First-principles data

r2SCAN meta-GGA predicts that a germanium dangling bond with two Si back-bonds and one Ge back-bond near the SiO2/Si0.5Ge0.5(001) interface, Si0.5Ge0.5 relaxed (0.9 Å into the Si0.5Ge0.5 from interface 1, total charge 0, reaction: Ge-H + HF → Ge-F + H2) (remark: one path at one site in one model; not checked against measurements) has an activation energy of the forward reaction of 1.80 eV, a reverse reaction barrier of 0.92 eV and a reaction energy ΔE_r (E_FS − E_IS) of 0.88 eV. r2SCAN meta-GGA predicts that a regular O site near the HfO2/Si(001) interface (1.2 Å into the amorphous HfO2 from interface 2, the lower (001) face of Si against HfO2, total charge +1, reaction: H in a bond of the channel → H on the interface's O) (remark: one path at one site in one model; the reactants have a lower arrangement; not checked against measurements) has an activation energy of the forward reaction of 1.09 eV and a reaction energy ΔE_r (E_FS − E_IS) of -0.66 eV. r2SCAN meta-GGA gives an In dangling bond (back-bonded to two P and one O) near the Al2O3/In-terminated InP(001) interface (0.4 Å into the InP from interface 2, the lower cation-terminated (001) face of InP against Al2O3, total charge 0, reaction: In-H + H2O → In-OH + H2) (remark: one path at one site in one model; an end point may not be fully relaxed; the path dips below its start; not checked against measurements) an activation energy of the forward reaction of 0.79 eV and a reaction energy ΔE_r (E_FS − E_IS) of -0.44 eV. r²SCAN+rVV10 gives a near-interface Ge dangling bond with three Ge back-bonds at GeO2/Ge(001) (0.9 Å into the Ge from interface 1, total charge 0, reaction: Ge-F + H2O → Ge-OH + HF) (remark: one path at one site in one model; HSE06 and r2SCAN have different tops; not checked against measurements) an activation energy of the forward reaction of 1.03 eV and a reverse reaction barrier of 0.79 eV. RPBE gives V_O near the SiO2/Si(110) interface (5.0 Å into the amorphous SiO2 from interface 1, total charge 0, reaction: Si-Si + H2 → Si-H + H-Si) (remark: one path at one site in one model; not checked against measurements) an activation energy of the forward reaction of 1.99 eV, a reverse reaction barrier of 2.33 eV and a reaction energy ΔE_r (E_FS − E_IS) of -0.34 eV. RPBE predicts that the oxygen vacancy (V_O) close to the interface of SnO(001) with amorphous Al2O3 (7.6 Å into the SnO from interface 1, total charge 0, reaction: the O vacancy + H2 → 2 H on its cations) (remark: one path at one site in one model; not checked against measurements) has an activation energy of the forward reaction of 0.23 eV, a reverse reaction barrier of 0.85 eV and a reaction energy ΔE_r (E_FS − E_IS) of -0.62 eV. HISS predicts that a Si dangling bond (backed by two Si and one Ge, a model of the Pb1 centre) near the interface of SiO2 on Si0.75Ge0.25(001) strained to Si (1.0 Å into the Si0.75Ge0.25 from interface 1, total charge 0, reaction: Si-H → bare Si + H on a nearby anion) (remark: one path at one site in one model; the same calculation in HSE06 missed its lab check) has an activation energy of the forward reaction of 2.91 eV, a reverse reaction barrier of 0.25 eV and a reaction energy ΔE_r (E_FS − E_IS) of 2.66 eV. r²SCAN+rVV10 predicts that a Si dangling bond (backed by three Si) near the interface of HfSiO4 on Si(001) (0.5 Å into the Si from interface 2, the lower (001) face of Si against HfSiO4, total charge 0, reaction: Si• + H2O → Si-OH + H) (remark: one path at one site in one model; the released atom ends up bonded, not free; an end point may not be fully relaxed; more than one step, with one saddle converged; the path dips below its start; not checked against measurements) has an activation energy of the forward reaction of 0.85 eV. r2SCAN meta-GGA gives regular network La-O bond near the interface of a-HfO2 with an a-La2O3 overlayer (0.9 Å into the amorphous HfO2 from interface 1, total charge 0, reaction: La-O + H2 → La-H + H-O) (remark: one path at one site in one model; the H2 is bound to the site; not checked against measurements) an activation energy of the forward reaction of 0.45 eV, a reverse reaction barrier of 0.29 eV and a reaction energy ΔE_r (E_FS − E_IS) of 0.16 eV. r2SCAN meta-GGA gives an O vacancy in the interfacial region between Al2O3 and the As-terminated In0.5Ga0.5As(001) substrate (2.8 Å into the amorphous Al2O3 from interface 1, the upper As-terminated (001) face of In0.5Ga0.5As against Al2O3, total charge 0, reaction: the O vacancy + H2 → 2 H on its cations) (remark: one path at one site in one model; not checked against measurements) an activation energy of the forward reaction of 0.95 eV, a reverse reaction barrier of 1.74 eV and a reaction energy ΔE_r (E_FS − E_IS) of -0.79 eV. HSE06 hybrid DFT predicts that a Si dangling bond (backed by two Si and one O) near the interface of Al2O3 on Si(001) (0.6 Å into the Si from interface 1, the upper (001) face of Si against Al2O3, total charge 0, reaction: Si-H + NH3 → Si-NH2 + H2) (remark: one path at one site in one model; the bonds that change differ from those named; not checked against measurements) has an activation energy of the forward reaction of 1.05 eV. HSE06 hybrid DFT predicts that a Si₂Ge≡Si• defect at a HfO2/SiO2 dielectric on Si0.5Ge0.5(001) pseudomorphic to Si (0.6 Å into the Si0.5Ge0.5 from interface 4, the lower (001) face of Si0.5Ge0.5 against SiO2, total charge +1, reaction: Si-H + H in a bond of the channel → bare Si + H2) (remark: one path at one site in one model; this method missed its lab check) has an activation energy of the forward reaction of 0.73 eV, a reverse reaction barrier of 0.34 eV and a reaction energy ΔE_r (E_FS − E_IS) of 0.39 eV. r2SCAN meta-GGA predicts that a dangling bond of N3≡Si• type near the Si3N4 interface with both polar faces of Al0.25Ga0.75N (1.0 Å into the amorphous Si3N4 from interface 2, the N face, (000-1), of Al0.25Ga0.75N against Si3N4, total charge 0, reaction: Si-H + H2O → Si-OH + H2) (remark: one path at one site in one model; not checked against measurements) has an activation energy of the forward reaction of 1.73 eV, a reverse reaction barrier of 1.46 eV and a reaction energy ΔE_r (E_FS − E_IS) of 0.27 eV. r2SCAN meta-GGA predicts that an O vacancy near the interface of SiO2 on polar GaN surfaces (1.1 Å into the amorphous SiO2 from interface 2, the N face, (000-1), of GaN against SiO2, total charge 0, reaction: Si-Si + HF → Si-F + H-Si) (remark: one path at one site in one model; more than one step, with one saddle converged; not checked against measurements) has an activation energy of the forward reaction of 1.87 eV and a reverse reaction barrier of 1.88 eV. r²SCAN+rVV10 predicts that a near-interface Ge dangling bond with three Ge back-bonds at HfO2/Ge(001) (0.7 Å into the Ge from interface 2, the lower (001) face of Ge against HfO2, total charge 0, reaction: Ge-H + HF → Ge-F + H2) (remark: one path at one site in one model; an end point may not be fully relaxed; more than one step, with one saddle converged; the path dips below its start; HSE06 and r2SCAN have different tops; not checked against measurements) has an activation energy of the forward reaction of 1.38 eV. HISS gives a regular Si-Si bond near the interface of SiO2 on relaxed Si0.25Ge0.75(001) (0.7 Å into the Si0.25Ge0.75 from interface 2, total charge 0, reaction: Si-Si + NH3 → Si-NH2 + H-Si) (remark: one path at one site in one model; an end point may not be fully relaxed; more than one step, with one saddle converged; the path dips below its start; not checked against measurements) an activation energy of the forward reaction of 2.12 eV.